DFT results

crystal & space group & system & theory & remark & result \\
\hline
rhombohedral YNiAl$_4$Ge$_2$ (11$\bar{2}$0) surface & R$\bar{3}$m & 4.1 Å thick & r2SCAN & - & mean distance to the nearest neighbour 2.445 Å; distance between the film's outermost nuclei 2.559 Å; shortest distance between two atoms 2.309 Å \\
cubic Laves phase NbCo$_2$ & - & Be$_{Co}$, site fraction 1/16 & r2SCAN & - & density of states within about 0.4 eV of the Fermi level 1.338 states/eV per atom \\
trigonal PbCo$_2$F$_6$ & P$\bar{3}$1m & neutral Pb$_{Co}$, periodic cell with 27 atoms & B1WC & doubtful: the result may owe much to the strain of another method's geometry & calculated widest gap near the Fermi level 2.190 eV; calculated gap between filled and empty levels 2.190 eV \\
trigonal Co$_2$Pt$_3$Ni & P$\bar{3}$ & - & PBEsol+DMFT & - & largest lasting moment of a d shell in the paramagnet 1.472 μB; largest instantaneous moment of a d shell 1.866 μB \\
Sr4Te3 & R-3m & neutral Sr vacancy (6-fold site), 28-atom cell, Sr-rich & PBEsol & - & defect formation energy 2.98 eV \\
orthorhombic Ba$_2$PbSrO$_4$ & Cmmm & - & PBEsol & - & mean electronic relative permittivity 5.191; long-wavelength refractive index (mean over directions) 2.278 \\
Na2MnSnO4 & P2/m & Fe substituting for Mn, 1 in 4 & PBEsol & - & density of states within about 0.4 eV of the Fermi level 0.214 states/eV per atom; spin polarisation near the Fermi level 13.94 %; net spin moment of the cell 19.02 μB; largest spin moment on one atom 4.253 μB \\
tetragonal CrMn$_2$Ni$_5$ & I4/mmm & - & PET-OMat-S (machine-learned potential) & - & shear modulus (Hill average) 87.10 GPa; Young's modulus (Hill average) 224.5 GPa; elastic constant C11 325.1 GPa; elastic constant C12 63.99 GPa; elastic constant C13 139.7 GPa; elastic constant C33 259.9 GPa \\
Sr$_2$NF & - & slab model of the (001) surface, thickness ≈ 13 Å, H substituted for the outermost F & HSE06 & - & electron affinity 1.08 eV \\
trigonal SrCaCu$_2$P$_2$ (11$\bar{2}$0) surface & P$\bar{3}$m1 & 8.0 Å thick & HSE06 & doubtful: it includes the strain energy of another functional's geometry & surface energy 1.01 J/m2 \\
monoclinic Sr$_3$Au$_2$Ga$_4$ (010) surface & C2/m & 6.7 Å thick & HSEsol & - & calculated band gap 0.00 eV \\
Na3Li3Zn2NiO6 & P31m & - & LDA & - & density of states within about 0.4 eV of the Fermi level 0.282 states/eV per atom; spin polarisation near the Fermi level -99.77 %; largest spin moment on one atom 1.444 μB \\